Computed values

Ca2PtAuP2 (space group P-6m2, #187), (001) in-plane biaxial strain of +4.5%
functional: SevenNet-0 (machine-learned potential)
lowest zone-center optical phonon frequency (negative if imaginary): 24.77 1/cm

Y2Ti3MnAl4C2 (space group Fmmm, #69)
functional: MACE-MPA-0 (machine-learned potential)
remark: not the ground state
cell volume per atom: 16.5 Å^3/atom

Zr5TiN6 (space group P-3m1, #164)
functional: PET-OMAD-S (machine-learned potential)
heat of formation: -1.95 eV per atom

Pb5SSe2Te2 (space group R-3m, #166)
functional: HSE06
calculated smallest direct gap: 0.869 eV